Computed values

- Sr3HfGe2O9 in P-3m1, No. 164: DD-r²SCANH computed largest eigenvalue gap in the neighborhood of the Fermi level 5.472 eV, computed HOMO-LUMO gap 5.472 eV